Task: estimate the r²SCAN shifted to the HSE06 gap result for Ba₂LuAg₅S₆ in C2/m.
Answer: refractive index at 589 nm (along b) 2.63, refractive index at 589 nm (at 25° from a) 2.71 and refractive index at 589 nm (at 31° from c) 2.74